With HSE06, we obtain for Y_Zr-Ta_Zr in monoclinic ZrO2 (charge +1, spin 1/2, about C1 symmetry, nucleus: Zr with 7 O at 2.03 to 2.34 Å, 2.17 Å from the atom with the most spin) (remark: the isotropic part lacks core polarization) an axial ⁹¹Zr hyperfine coupling b (A∥ = a + 2b) of 0.62 MHz.